Computed values

Q: What does r²SCAN+rVV10 with HSE06 band edges give for I4/m Ba2CaWO6(112) on F-43m AlSb(110)?
A: The valence-band offset (Ba2CaWO6 minus AlSb) is -3.13 eV and the conduction-band offset (Ba2CaWO6 minus AlSb) is -0.44 eV.

Task: estimate the r²SCAN+rVV10 result for a TiAl(110)/Sb2AsS2(20-1) junction.
Answer: closest atomic contact across the interface 2.28 angstrom and interfacial dipole -0.21 eV

Q: What does r²SCAN+rVV10 give for a Li(100)/FeNi3(100) junction?
A: The work of separation (WoS) is 2.50 J/m², the closest atomic contact across the interface is 2.48 angstrom and the contact potential difference Φ(Li) − Φ(FeNi3) is -1.75 eV.

Q: What does r2SCAN give for Hf3Rh5 on InP(001)?
A: The interface energy E_int is 0.46 J/m².

Task: estimate the r²SCAN+rVV10 result for a HfN(100)/K2S(111) junction (remark: this method failed a lab check: work of separation).
Answer: work of separation (WoS) 0.32 J/m²

Q: What does r²SCAN+rVV10 with HSE06 band edges give for Au(001) on ZrO2(001) (baddeleyite structure)?
A: The n-type barrier height is 1.71 eV.
As measured, Au on ZrO2 has a Schottky barrier for electrons of 3.5 eV (ALD film on (100) Si, internal photoemission).

Q: What does r²SCAN+rVV10 give for a TaIr3(100)/YGe3(010) junction?
A: The work of separation (WoS) is 4.98 J/m², the closest atomic contact across the interface is 2.63 angstrom and the contact potential difference Φ(TaIr3) − Φ(YGe3) is 0.46 eV.

Task: estimate the r²SCAN+rVV10 result for Sb(0001) on MgSiN2(100) (β-NaFeO2 structure).
Answer: metal–substrate distance 2.26 angstrom

Task: estimate the r2SCAN result for Li in contact with H-terminated diamond(001).
Answer: interface energy E_int 0.65 J/m²

Task: estimate the dielectric-dependent PBE0 result for the amorphous Ca0.8Ti0.2O1.2/4H-SiC insulator-semiconductor interface (remark: a learned potential made the glass).
Answer: calculated E_g,ins 5.394 eV

Q: What does r²SCAN with HSE06 band edges give for Ru2Si in contact with AlGaN2(000-1) (remark: this method failed its lab check)?
A: The n-type barrier height is 1.86 eV and the p-type barrier height is 2.33 eV.

Task: estimate the r²SCAN+rVV10 with HSE06 band edges result for Pmn21 Cu2HgSiS4(010) on R-3m GeSb2Te4(0001).
Answer: valence-band offset (Cu2HgSiS4 minus GeSb2Te4) -1.24 eV